When unstrained BaTiO3 (tetragonal, P4mm) is measured, the band gap is 3.3 eV.
Q: What does PBE0 give for orthorhombic barium titanium oxide (-1.6% biaxial strain in the (001) plane) (remark: doubtful: the step to a band edge, which was taken from another method's bands, may not hold here)?
A: The calculated band gap is 4.3 eV.

Task: estimate the HSE06@PBE result for MgPb4S3Se2 in Cm.
Answer: calculated band gap 1.1 eV

Q: What does HSE06+D3(BJ) give for ordered In0.25Ga0.75Se in P3m1 (+1% biaxial strain in the (0001) plane)?
A: The calculated band gap is 1.1 eV.

Task: estimate the LDA result for ordered Cd0.25Zn0.75S0.75Se0.25 in R3m (-1.5% uniaxial strain along [0001], other dimensions held).
Answer: calculated band gap 1.3 eV

Task: estimate the HSE06@PBE result for Y2GeSnO7 in Cm.
Answer: calculated band gap 5.0 eV

Task: estimate the HSE06@PBE result for BaSnN2C2S2Cl2 in Pm (+0.8% biaxial strain in the (001) plane) (remark: doubtful: the step to a band edge, which was taken from another method's bands, may not hold here).
Answer: calculated band gap 3.4 eV

Q: What does HSE03 give for PbZnTe2 in R3m?
A: The calculated band gap is 1.0 eV.

Task: estimate the PW91 result for Hf3MoN4 in Cmmm.
Answer: calculated band gap 0.0 eV